Crystal  Space group  Case  measured  Method  Remark  Calculated band gap [eV]
monoclinic Ir$_2$SbAsS$_2$  #4  strained +6.75% in shear between [100] and [010]  -  HLE17  -  0.9
rhombohedral Hf$_3$Si$_3$N$_8$  #146  -  -  AM05  -  2.7
monoclinic Ta$_2$Ru  #12  +1.2% uniaxial deformation along [100]  -  HSE06 hybrid DFT  -  0.0
MoIr  Pnma  -  MoIr (Pmma): band gap = 0 eV (a metal, no gap)  WC  -  0.0
orthorhombic Al$_3$P$_2$As  #71  -  -  HSE06 hybrid DFT  -  0.0
tetragonal Hf$_5$Ru  #123  -  -  PBEsol+DMFT  -  0.0
orthorhombic V$_2$Pt$_3$  #71  at 1.5 GPa  -  SCAN  -  0.0
cubic TiAgF$_6$  #225  using the HfAgF$_6$ cell parameters  -  r2SCAN meta-GGA  -  0.0
HgIrF6  R-3  -  -  r2SCAN meta-GGA  -  0.3
trigonal BaNaAlF$_6$  #149  at 1.5 GPa  -  evGW0@r2SCAN  -  11.4
monoclinic Si$_2$GeC$_3$  #8  Cm ordering, 33% unlike pairs  -  HSE06 hybrid DFT  -  2.5
monoclinic tin(IV) fluoride  #15  -  -  evGW0@PBEsol  -  6.8
Ga7AlTe3Se5  P3m1  at 4 GPa  -  r2SCAN+D3(BJ)  -  0.6
monoclinic TiSnPt$_2$S$_8$  #12  +1.6% uniaxial deformation along [001]  -  r2SCAN meta-GGA  -  0.6
orthorhombic AgCuAu$_2$Sn$_2$  #71  +1% uniaxial deformation along [100]  -  r2SCAN meta-GGA  -  0.0
triclinic LuBrClI  #2  using the LaBrClI cell parameters  -  DD-PBE0  -  4.2
hexagonal ScCuPb  #189  -  -  DFT (PBEsol)  -  0.0
monoclinic Pb$_2$H$_6$Zn  #14  -  -  HSE06 hybrid DFT  -  1.5
triclinic C$_{48}$H$_{20}$Cl$_4$  #2  at 2 GPa  -  LC-ωPBE  -  6.4
trigonal Co$_3$Pt$_4$Cu$_5$  #156  -  -  HSE12s  doubtful: the cell isn't fully relaxed  0.0
trigonal PbCdS$_2$  #156  -  -  rSCAN  -  1.4
rhombohedral AgCu$_2$Al$_4$  #166  -  -  HISS  -  0.0
orthorhombic RuPN  #31  Pmn21 ordered phase  -  HSE06 hybrid DFT  -  0.5
Nb$_7$Ni$_6$ μ phase  -  at 10 GPa  -  DFT (PBEsol)  -  0.0
Zr2CuAsP  P3m1  at 2.5 GPa  -  HSE06 hybrid DFT  -  0.0
AgTaO3  Pm-3m  on the lattice of KTaO3  -  DD-r2SCANH  -  3.6
orthorhombic SrPbHf$_2$O$_6$  #44  biaxial ε$_∥$ = +1.5%, (100) plane  -  HSE06 hybrid DFT  -  4.7
orthorhombic WCuAl  #74  -  -  HSE06 hybrid DFT  -  0.0
tetragonal Ru$_2$Al$_3$  #139  -1.5% (001) biaxial strain, out-of-plane dimension fixed  -  r2SCAN meta-GGA  -  0.0
trigonal PbMg$_2$Cl$_6$  #162  strained +2.25% in shear between [1$\bar{1}$00] and [11$\bar{2}$0]  -  r2SCAN meta-GGA  -  4.7
COS  R3m  -1% biaxial strain in the (10-10) plane  -  DD-r2SCANH  -  8.5
rhombohedral Hg$_2$Mg$_3$S$_4$Se  #160  -  -  HSE12  -  1.8